{"compound": "Sc₃ZrSn₂", "space_group": "P-4m2, No. 115", "method": "r2SCAN", "field gradient Vzz (Zr) [×10²¹ V/m²]": -3.72, "field gradient's asymmetry (Zr)": 0.09, "quadrupole coupling size (Zr) [MHz]": 15.8, "highest NQR line (Zr) [MHz]": 4.74, "field gradient Vzz (Sn) [×10²¹ V/m²]": -1.86, "field gradient's asymmetry (Sn)": 0.47}